DFT results

Calculations on the fluorine-iron pair (Fᵢ–Fe_Ga) in wurtzite GaN (charge -1, spin 5/2, about Cs symmetry, nucleus: Ga with 4 N at 1.94 to 1.96 Å, 3.2 Å from the atom with the most spin, mean of 3 alike) with DD-PBE0 on HSE06 geometries (remark: the isotropic part lacks core polarization) yield an isotropic ⁶⁹Ga hyperfine coupling a of 7.42 MHz and an axial ⁶⁹Ga hyperfine coupling b (A∥ = a + 2b) of 0.95 MHz.